Simulation summary

compound  space group  system  experimental value  theory  remark  result
V3WSe8  Cm  -  -  rev-vdW-DF2  -  lattice constant a 12.63 Å; lattice constant b 3.318 Å; lattice constant c 11.52 Å; density 6.739 g/cm³; mean distance to the nearest neighbour 2.487 Å; β of the conventional cell 98.72 °
tetragonal HfSrO3  I4/mcm  Sr-site Zr, substitution level 1/8  undoped HfSrO3 (cubic perovskite, Pm-3m): band gap 6.1 eV  HSE06  -  theoretical widest gap near the Fermi level 4.149 eV; theoretical gap between filled and empty levels 1.051 eV; net spin moment of the cell 2 μB; largest spin moment on one atom 0.963 μB
NiCoSi (001)  Pnma  10.5 Å thick layer  -  HISS  doubtful: it includes the strain energy of another functional's geometry  surface energy 2.4 J/m2
InAl5As5Sb  Cm  -  -  HSE06  -  theoretical widest gap near the Fermi level 1.587 eV; theoretical gap between filled and empty levels 1.587 eV
Ag3PdSc3O8  C2/m  Ag-site Hg (site 2 of 2), substitution level 1/6  -  LC-ωPBE  -  theoretical widest gap near the Fermi level 2.047 eV; theoretical gap between filled and empty levels 0.000 eV; net spin moment of the cell 1 μB; largest spin moment on one atom 0.393 μB
BaNiSn  P213  (001) surface, 3.4 Å film  -  r²SCAN  -  mean distance to the nearest neighbour 2.608 Å; distance between the film's outermost nuclei 1.951 Å; shortest distance between two atoms 2.433 Å
Mo2WTa  P4/mmm  -  -  PBEsol  without LO-TO splitting  top optical phonon 263 cm-1
Pt2Si3 (10-10)  P63/mmc  13.5 Å thick layer  -  SG4  -  work function 4.9 eV